First-principles data

| Compound | Space group | System | Functional | Remark | Highest zone-center phonon [cm⁻¹] | observed |
|---|---|---|---|---|---|---|
| Al₂Rh | P4/mmm | [100]–[001] shear strain: +6.75% | PET-OMat-S (machine-learned potential) | without LO-TO splitting | 382 | - |
| Nb₄BCP₂ | P3̄m1 | - | SevenNet-0 (machine-learned potential) | without LO-TO splitting | 502 | - |
| CuPt-ordered In₂PAs | - | -0.5% [0001] uniaxial strain | GFN1-xTB (tight binding) | without LO-TO splitting | 327 | - |
| Ir₂CoPtAl₄ | Cmmm | - | MACE-MPA-0 (machine-learned potential) | without LO-TO splitting | 378 | - |
| PbSb2O6-type nickel antimonate | - | - | r2SCAN+rVV10 | without LO-TO splitting | 671 | - |
| cuprous oxide | Pn3̄m | [001]–[110] shear strain: +2.25% | revPBE | without LO-TO splitting | 594 | unstrained Cu2O (Pn-3m): highest zone-centre phonon 79 meV (Γ4- (Γ15-) mode) |
| GdPtSn₂ | P4/mmm | - | MACE-MPA-0 (machine-learned potential) | without LO-TO splitting | 159 | - |
| Sn₂GeSi₅ | Cmm2 | - | PET-OMat-S (machine-learned potential) | without LO-TO splitting | 441 | - |
| MgZn7S8 | Pm | - | SevenNet-l3i5 (machine-learned potential) | without LO-TO splitting | 358 | - |
| WMo | Cmmm | - | DFT (PBE) | without LO-TO splitting | 242 | - |
| TiNbSiGe | Pmmm | - | PET-OMat-S (machine-learned potential) | without LO-TO splitting | 358 | - |
| TaSiC₂ | P3m1 | - | DFT (PBEsol) | without LO-TO splitting | 820 | - |
| SnZrS₄ | P3̄m1 | - | PBE+D3(BJ) | without LO-TO splitting | 356 | - |
| Cd₃SnS₂Se₂ | P3m1 | - | MACE-MPA-0 (machine-learned potential) | without LO-TO splitting | 252 | - |
| ruthenium | - | - | DFT (PBEsol) | without LO-TO splitting | 266 | - |
| MnFe | P4/mmm | +1.6% [001] uniaxial strain | DFT (PBEsol) | doubtful; without LO-TO splitting | 171 | - |